Simulation summary

* the gas-phase ion-pair formation e⁻ + B2(OH)4 → HOBB(OH)2⁺ + OH⁻ + e⁻, parent molecule: tetrahydroxydiboron: B2GP-PLYP-D3(BJ)//ωB97X-D3(BJ) (remark: not checked against measurements; a structure keeps a stray imaginary mode) thermochemical threshold energy at 0 K 10.63 eV
* an isolated pair of neutral N and I atoms, lowest electronic state found, relative to the separate atoms: scalar-relativistic LDA (remark: not checked against measurements) interaction energy (0.2 Å apart) 6922.2 eV, interaction energy (0.25 Å apart) 4276.0 eV, interaction energy (0.3 Å apart) 2812.5 eV, interaction energy (0.35 Å apart) 1957.6 eV, interaction energy (0.4 Å apart) 1417.1 eV, interaction energy (0.45 Å apart) 1042.2 eV
* O vacancy near the SiO2/Si0.75Ge0.25(001) interface, with Si0.75Ge0.25 strained to Si, 2.0 Å into the amorphous SiO2 from interface 1, total charge 0, reaction: Si-Si + H2O → Si-OH + H-Si: r2SCAN + harmonic transition-state theory (remark: one path at one site in one model; only H's modes are counted, with one too many at the saddle; no tunnelling; not checked against measurements) kinetic isotope effect on the forward rate, hydrogen over deuterium (at 125 °C) 2.9, kinetic isotope effect on the forward rate, hydrogen over deuterium (at 400 °C) 1.7, kinetic isotope effect on the reverse rate, hydrogen over deuterium (at 125 °C) 1.3, kinetic isotope effect on the reverse rate, hydrogen over deuterium (at 400 °C) 1.1
* cubic elemental silicon (space group Fd-3m, No. 227), substitutional Ge on the Si site at the 90° Shockley partial dislocation, Burgers vector 1/6⟨112⟩, line along ⟨110⟩, glide plane (111), core structure: glide set, with the double-period reconstruction, one defect per 15.4 Å of line: HSE06 on r2SCAN geometries (remark: the same calculation in r2SCAN missed its lab check) binding energy to the dislocation (positive if they attract, Fermi level 0.09 eV above the valence band) 0.10 eV, binding energy to the dislocation (positive if they attract, Fermi level 0.97 eV above the valence band) 0.10 eV